{"compound": "Y4Ni2Ga5", "space_group": "P2/m", "method": "r²SCAN", "Ni–Ni nearest-neighbor distance [angstrom]": 2.51, "nearest-neighbour bond length d(Ni–Ga) [angstrom]": 2.58, "Ga–Ga nearest-neighbor distance [angstrom]": 2.67, "nearest-neighbour bond length d(Y–Ni) [angstrom]": 2.81}
{"compound": "NiPd9In2", "space_group": "P4/mmm", "method": "r²SCAN", "fractional change in magnetic moment per fractional change in volume": 1.07, "K [GPa]": 167}
{"compound": "Na2VAs2", "space_group": "Ibam", "method": "r²SCAN", "heat of formation [eV per atom]": -0.60}
{"compound": "YMg2Au4Zn", "space_group": "R-3m", "method": "r²SCAN", "spectral width of the hyperbolic regime [eV]": 0.00, "average interband ε₂ between 800 and 2500 nm": 42}
{"compound": "GdMnO3", "space_group": "Pnma", "method": "r2SCAN+U", "⟨μ_spin(Gd)⟩ including induced moments [Bohr magnetons]": 7, "⟨μ_spin(Mn)⟩ including induced moments [Bohr magnetons]": 4}
{"compound": "SrCa2InO", "space_group": "P4/mmm", "method": "r2SCAN+rVV10", "average net Bader charge per Sr atom [e]": 1.28, "average net Bader charge per Ca atom [e]": 1.34, "average net Bader charge per In atom [e]": -2.38, "average net Bader charge per O atom [e]": -1.58}
{"compound": "NbP2O7", "space_group": "P21", "method": "r²SCAN", "modulus of rigidity [GPa]": 31.7, "Young modulus [GPa]": 81.2, "Poisson's ratio σ": 0.28, "crystal density [g/cc]": 3.14, "K [GPa]": 45.6, "elastic anisotropy index Aᵁ": 6.3}
{"compound": "YPdAu2", "space_group": "Fmmm", "method": "r²SCAN", "absorption cross section per unit volume of a small sphere in water from 400 to 700 nm [μm²/μm³]": 17, "absorption cross section per unit volume of a small sphere in water from 700 to 1350 nm [μm²/μm³]": 5.7}